Computed values

r2SCAN+rVV10 run on hydroxylated m-ZrO2(-111) with 4.5 × 10¹⁴ bridging OH/cm², butylphosphonic acid adsorbed, in-plane cell area 1.33 nm² (remark: includes a rearrangement of the surface) finished: nearest-neighbour distance from the molecule's O to surface Zr = 2.14 Å, nearest-neighbour distance from the molecule's H to surface O = 1.39 Å, adsorption-induced elongation of the molecule's longest-stretched O-H bond = 12 %, net Bader charge of the adsorbed molecule = -0.06 e